AlGaO8Sb2 in P2, no. 3 ((001) plane strained biaxially by -0.5%) was studied in r2SCAN+rVV10, where its V/N equals 10.1 Å3/atom. Within HSE06, Ba3O8Sb2 in R-3m, no. 166 (under biaxial strain of +2.4% in the (0001) plane, other dimensions fixed) is found to have a frequency of the lowest Γ-point optical mode (negative values denote imaginary frequencies) of -58.06 cm^-1. Nb2Ta3Zn in P4/mmm, no. 123 was studied in r2SCAN, where its bulk resistivity × MFP, c direction equals 17.65 10⁻¹⁶ Ω m². AgInLa6Zn4 in I4/mmm, no. 139 was studied in PET-OMat-S (machine-learned potential), where its V/N equals 27.6 Å3/atom.